DFT results

Pd2SnSe3 in P-3, trigonal, neutral Pd self-interstitial (Pd_{i}), periodic cell with 36 atoms
functional: r2SCAN meta-GGA
largest shift of a host atom: 2.325 Å

Ca2AgO6At in R3, rhombohedral, Te dopant on an At site (TeAt), 1 of 4 replaced
functional: r2SCAN meta-GGA
lattice constant a: 5.752 Å
lattice constant c: 14.68 Å
mean distance from the doped site to its 6 nearest neighbours: 1.943 Å
change in volume per atom: -2.221 %

ZrIr2In in I4/mmm, tetragonal
functional: PET-MAD-S 1.6 (machine-learned potential)
volume: 17.1 Å³ per atom

CoCu in R-3m, (10-11) surface, 4.3 Å film
functional: DFT (PBEsol)
density of states within about 0.2 eV of the Fermi level: 0.957 states/eV per atom
spin polarisation near the Fermi level: -64.21 %
largest spin moment on one atom: 1.743 μB

Mg2Au in Pnma, orthorhombic, neutral Mg vacancy (VMg) (site 1 of 2), Mg-rich limit, 24-atom supercell
functional: DFT (PBEsol)
formation energy: 1.23 eV

SrBiAs in Cmcm, orthorhombic, neutral Sr vacancy (VSr), periodic cell with 30 atoms
functional: r2SCAN meta-GGA
remark: doubtful
density of states within about 0.4 eV of the Fermi level: 0.373 states/eV per atom

HfGaAl in P4/nmm, tetragonal
functional: r²SCAN+SOC
density of states within about 0.2 eV of the Fermi level: 0.350 states/eV per atom

Ag2CrO2 in P-3m1, trigonal, (10-10) facet, 7.6 Å thick layer
functional: CHGNet 0.3.0 (machine-learned potential)
surface energy: 0.73 J/m²

Nb5Mn4Ru in P4/mmm, Co substituting for Ru, 1 in 4
functional: DFT (PBEsol)
density of states within about 0.4 eV of the Fermi level: 0.669 states/eV per atom
spin polarisation near the Fermi level: 2.03 %
net spin moment of the cell: 1.933 μB
largest spin moment on one atom: 1.357 μB

Ti2As in I4/mmm, (001) surface, 7.0 Å film
functional: r2SCAN meta-GGA
density of states within about 0.2 eV of the Fermi level: 1.158 states/eV per atom

Si7C in I-42m
functional: r2SCAN meta-GGA
formation energy: 0.08 eV per atom

YPd2Ge2 in I4/mmm, (100) surface, 8.4 Å film
functional: r2SCAN meta-GGA
work function: 4.33 eV

MgBe2S3 in Cc, monoclinic, (010) facet, 16.4 Å thick layer
functional: HSE06 hybrid DFT
surface energy: 0.59 J/m²

MgYNiCu in F-43m, cubic, (110) facet, 6.9 Å thick layer
functional: r2SCAN meta-GGA
mean distance to the nearest neighbour: 2.682 Å
distance between the film's outermost nuclei: 4.767 Å
shortest distance between two atoms: 2.575 Å

KHg2AlS4 in I222, orthorhombic, (100) facet, 12.8 Å thick layer
functional: HSEsol+SOC
remark: doubtful: it includes the strain energy of another functional's geometry
surface energy: 0.44 J/m²

Si11C in Pmm2, neutral Si interstitial, 48-atom cell, Si-rich
functional: r2SCAN meta-GGA
formation energy: 1.37 eV

HfNb2MoO6 in R3
functional: HSE06 hybrid DFT
computed band gap: 0.00 eV

MnAl12 in Im-3, cubic, Cr dopant on an Al site (CrAl), 1 of 24 replaced
functional: r2SCAN meta-GGA
remark: doubtful
spin polarisation near the Fermi level: 0.23 %
largest spin moment on one atom: 3.333 μB

FeCo2Ga in Fm-3m, cubic, Pb dopant on a Ga site (PbGa), 1 of 8 replaced
functional: r2SCAN meta-GGA
density of states within about 0.4 eV of the Fermi level: 0.438 states/eV per atom
spin polarisation near the Fermi level: -17.42 %
net spin moment of the cell: 41.96 μB
largest spin moment on one atom: 3.011 μB

Ti3NbAl2N2 in P3m1, trigonal, Mn dopant on a Ti site (MnTi) (site 1 of 3), 1 of 12 replaced
functional: DFT (PBEsol)
density of states within about 0.4 eV of the Fermi level: 0.461 states/eV per atom
spin polarisation near the Fermi level: 4.06 %
largest spin moment on one atom: 2.164 μB

LaPdSb2 in P4/nmm, tetragonal, (100) facet, 6.7 Å thick layer
functional: HSEsol
computed band gap: 0.00 eV

ScCuSnS3 in P2_1/m, monoclinic, neutral He in an interstitial position (He_{i}), 36-atom host supercell, chemical potentials taken from the elemental phases
functional: DFT (PBEsol)
formation energy: 1.02 eV

GeSi11 in P31m, trigonal, Sb dopant on a Si site (SbSi) (site 5 of 5), 1 of 66 replaced
functional: DFT (PBEsol)
computed widest gap near the Fermi level: 0.262 eV
computed gap between filled and empty levels: 0.000 eV

Ga4Al4P5As3 in Pmm2, neutral P-on-Ga antisite (site 2 of 4), 32-atom cell
functional: DFT (PBEsol)
remark: doubtful
net spin moment of the cell: 0.210 μB
largest spin moment on one atom: 0.026 μB